oxygen vacancy near the a-La2O3/a-HfO2 interface, interface 1, depth 5.7 Å into a-La2O3, 4 lanthanum neighbors by HSE06 (remark: one site in one model; a metastable level; the glass itself may hold the carrier; the defect moves or rebonds away from this site; a nearby site is lower; a lower state of another sort isn't counted; not converged with the cell's size; a lower structure may be missing; this method missed its lab check; includes rebonding) → vertical CTL (+2 → +1) referenced to the VBM of a-La2O3 4.68 eV, vertical CTL (+1 → +2) referenced to the VBM of a-La2O3 2.46 eV, mass-weighted structural difference between the equilibrium geometries in charge states +2 and +1 11.4 amu^½ Å